r²SCAN gives hexagonal Hf5Ir3 in P6122 a volume per atom of 19.0 Å³ per atom.
HSE06 gives monoclinic Na5NpS5 in C2/m a computed Eg^dir of 1.75 eV.
r²SCAN predicts that Sr3Al3Ge2 in Cmcm has an optical dielectric constant (real part, 633 nm) of 6.4 and an absorptive part ε2 of the complex permittivity for 633 nm light of 16.
r2SCAN + SOC gives tetragonal Sr2BiNbO6 in P4mm a spin splitting ΔEVB of 0.00 meV, a conduction-band spin splitting Δc of 7 meV and a CB spin-splitting coefficient α of 0.16 eV Å.